First-principles data

## B-niobium pentoxide
Boltzmann equation in r²SCAN results
share of the lattice thermal conductivity that is tunnelling between modes at 600 K by the Boltzmann equation in r2SCAN: 21.67 %
ratio of the best direction's lattice thermal conductivity to the worst's at 600 K by the Boltzmann equation in r2SCAN: 1.48
lattice thermal conductivity in its worst direction at 600 K by the Boltzmann equation in r2SCAN: 3.10 W/(m K)
mean width of the phonons, as a share of their frequency, at 600 K by the Boltzmann equation in r2SCAN: 4.75 %
mean lattice thermal conductivity in r2SCAN at 600 K: 3.83 W/(m K)